Computed values

r2SCAN on HSE06 geometries predicts that the vacancy–Be complex (v_{N}–Be_{Al}) in wurtzite aluminium nitride (charge -1, spin 1/2, about Cs symmetry, nucleus: N with 4 Al at 1.88 to 1.90 Å, 1.9 Å from the atom with the most spin) (remark: in a test radical the isotropic part was over 25% off the all-electron value) has an isotropic ¹⁴N hyperfine coupling a of 18.8 MHz and an axial ¹⁴N hyperfine coupling b (A∥ = a + 2b) of 1.56 MHz.
r2SCAN on HSE06 geometries gives interstitial Rh in wurtzite gallium mononitride (charge +2, spin 1/2, about Cs symmetry, nucleus: N with 4 Ga at 1.95 to 2.02 Å and 1 Rh at 2.41 Å, 2.41 Å from the atom with the most spin) (remark: in a test radical the isotropic part was over 25% off the all-electron value) an isotropic ¹⁴N hyperfine coupling a of 50.3 MHz and an axial ¹⁴N hyperfine coupling b (A∥ = a + 2b) of 6.96 MHz.
r2SCAN on HSE06 geometries gives the vacancy–Mg complex (v_{N}–Mg_{B}) in zinc blende boron nitride (charge -1, spin 1/2, about Cs symmetry, nucleus: N with 4 B at 1.55 to 1.57 Å, 3.85 Å from the atom with the most spin, mean of 2 alike) (remark: in a test radical the isotropic part was over 25% off the all-electron value) an isotropic ¹⁴N hyperfine coupling a of 3.36 MHz and an axial ¹⁴N hyperfine coupling b (A∥ = a + 2b) of 0.38 MHz.